We ran r2SCAN on Hf2Os3IrGe2 [P-4m2] and found that its magnetization M is 0.00 μ_B/atom.
We ran r2SCAN on Ag5Zn2Fe3O10 [C2] and found that its theoretical density is 6.82 g/cm^3, its signed distance to the hull of all other phases (positive above) is 6 meV/atom, its cohesive energy is 4.02 eV atom⁻¹ and its total density of states (TDOS) at EF is 0.07 per eV per atom.